Calculated properties

Calculations on the (10-10) surface plane of CoIn intermetallic [P6/mmm] (d_slab = 10.4 Å) with GGA-PBEsol yield a total magnetic moment per atom of 0.49 μB per atom.